1. wurtzite GaN in P6_3mc, interstitial W (W_i), spin state with total moment 0 μB for defect charge +4 and 1 μB for defect charge +3, metastable form of the defect at charge +3: DD-r2SCAN (remark: such values missed their lab check) PL band width W(0 K) for hole capture by the +3 state 0.40 eV
2. a Si vacancy near the interface of Si4O5N2 on Si(001), 5.0 Å into the Si from interface 2, at a site bonded to 4 Si: HSE06 (remark: one site in one model) total spin magnetisation in charge state +2 0.00 μB, shortest Si···Si separation across the vacancy, charge state +2 2.60 Å